Computed values

At the HSE06-D3(BJ)//r²SCAN+rVV10 level, the reaction [C4H10O3Si]H* + RuO4 → [C4H10O3Si]ORuO2(OH)* at a full inhibitor layer of butyltrihydroxysilane (bound by Si(nBu)(OH)3 → SiC4H11O3* + H*; 2.8 per nm²) on model SiOCH: methylated a-SiO2, 2.8 Si-CH3 nm⁻², 1.4 OH nm⁻² (1.45 nm² periodic slab model) (remark: not checked against measurements; one patch of a glass that a learned potential made; the slab may have a lower form) shows an E(adsorbed products) − E(separated reactants) of -1.77 eV.